{"formula": "NbKO2F2", "sg": "P21/m, #11", "xc": "r2SCAN meta-GGA", "average volume per atom [Å³ per atom]": 15.7}